Calculations on V13S24 (R-3) with a learned potential, on slabs that it relaxed and DFT didn't yield an area-weighted surface energy of the Wulff shape (MLIP-relaxed slabs, no DFT relaxation) of 0.58 J m-2, a Wulff area fraction of the main facet family from slabs relaxed with a machine-learning potential but not with DFT of 44 %, a Wulff shape flatness (MLIP-relaxed slabs, no DFT relaxation) of 1.38, an elongation of the Wulff construction from slabs optimized with a machine learning interatomic potential but not with DFT of 1 and a sphericity Ψ of the Wulff construction from slabs optimized with a machine-learned interatomic potential and not with DFT of 0.90.
Calculations on CsFeSi2O6 (P1) with r²SCAN+U yield a density of 3.41 g cm⁻³.
Calculations on a SrLa2IrO6(11-1) slab (P21/c) with r2SCAN yield a surface energy γ of 1.05 J m-2.
Calculations on Ca4Se3S (Pm-3m) with G0W0@r²SCAN (with r²SCAN's spin-orbit coupling added) yield a theoretical min. direct gap (G0W0, incl. SOC) of 3.97 eV and a theoretical difference between the direct and fundamental band gaps (G0W0+SOC) of 0.00 eV.
In experiments on TiSi (FeB type, Pnma), the density is 4.34 g/cm³. Calculations on TiSi (I41/amd) with r2SCAN yield a density of 4.26 g cm⁻³, a ΔE vs. competing phases of 14 meV/atom, an E_coh per atom of 5.46 eV atom⁻¹ and a density of states at the Fermi level of 0.37 per eV per atom.
Calculations on a Nb6O(001) slab (P42/mnm) with r2SCAN yield a surface energy γ of 2.04 J m-2.
With r2SCAN, we obtain for Pb2Y2O7 (Fd-3m) a rigidity modulus of 79 GPa and a Young's modulus E of 202 GPa.
With r2SCAN, we obtain for PdTe3 (P-3m1) a K0 of 43 GPa.
With HSE06, we obtain for Zn26SnTe27 (P3m1) a theoretical bandgap of 1.28 eV.
Calculations on a Sr24W8PN31(110) slab (Cm) with r2SCAN (remark: perhaps lowered by a distortion) yield a surface energy γ of 1.01 J m-2.
Calculations on LiMnScWO6 (R3) with r2SCAN yield a ΔEf of -2.65 eV atom⁻¹.
Calculations on Cu14Hg3Si7Se24 (P1) with r²SCANh yield a theoretical bandgap of 0.69 eV.
Calculations on KNbO2 (P63/mmc) with r2SCAN yield a theoretical bandgap of 1.65 eV.
When SiO2 (amorphous, fused silica) is measured, the band gap is 9.0 eV (298 K). With DD-r²SCANH, we obtain for silica (R-3m) a theoretical bandgap of 10.17 eV.
Calculations on WMoO6 (P-43m) (ion: O, by: vacancy, directions: 1) with HSE06 (on a learned potential's structures, which DFT didn't relax again where its forces were small, with any size correction from that potential's own relaxations, and in HSE06's lattice) yield a HSE06 hybrid-functional diffusion barrier of oxygen vacancies along the easiest route of 0.27 eV.
With r2SCAN, we obtain for Ca8In2O11 (Cmcm) a total magnetic moment per atom of 0.00 μB per atom.
Calculations on Zr2MoCN2 (I4/mmm) with r2SCAN yield a K0 of 271 GPa.
Calculations on stannite Cu2CdSiTe4 (I-42m) with HSEsol yield an average volume per atom of 27.2 Å³ per atom.
With HSE06, we obtain for HfZnAsN (P4/nmm) a theoretical direct band gap of 1.26 eV and a theoretical electronic band gap Eg with SOC included of 0.67 eV.
With r²SCAN+rVV10, we obtain for In4SbAs3 (P21/m) an average volume per atom of 29.4 Å³ per atom.
Calculations on YRuSi2 (Cmcm) with r2SCAN yield a density of 5.80 g cm⁻³, a ΔE vs. competing phases of 41 meV/atom, an E_coh per atom of 5.80 eV atom⁻¹ and a density of states at the Fermi level of 0.39 per eV per atom.
Calculations on a HfGaAlSi(112) slab (I-4m2) with r2SCAN yield an electron work function of 4.29 eV.
Calculations on SrSc34O3N32 (I4/m) with r2SCAN yield a total magnetic moment per atom of 0.00 μB per atom.
Calculations on Ca3SnGe2(BO3)6 (P-1) with r2SCAN yield a ΔEf of -2.60 eV atom⁻¹.
Calculations on Mn5Ga2Al (I4/mmm) with r2SCAN yield a density of 6.52 g cm⁻³, a ΔE vs. competing phases of 29 meV/atom, an E_coh per atom of 3.38 eV atom⁻¹ and a density of states at the Fermi level of 0.49 per eV per atom.
Calculations on ScCuSb (F-43m) with r2SCAN yield a total magnetic moment per atom of 0.00 μB per atom.
With r²SCAN+U, we obtain for ZnMo2O4 (C2/c) a rigidity modulus of 57 GPa and a Young's modulus E of 155 GPa.
Calculations on Li3Zn2Al7Sb4Te8 (P1) with r²SCAN+rVV10 yield a density of 4.39 g cm⁻³ and an E_coh per atom of 3.30 eV atom⁻¹.
With r²SCAN+rVV10, we obtain for a neutral missing Ge atom in Be2GeTe4 (I-42m) (Ge-rich) an E_f of 1.00 eV.
With r2SCAN, we obtain for K3B9C19N4 (P-6m2) an average volume per atom of 13.9 Å³ per atom.
With r2SCAN, we obtain for a Ca2AgReO6(11-2) slab (P21/c) a surface energy γ of 0.80 J m-2.
Calculations on Ca4Tc5O20 (I41/a) with r2SCAN yield a ΔEf of -2.08 eV atom⁻¹.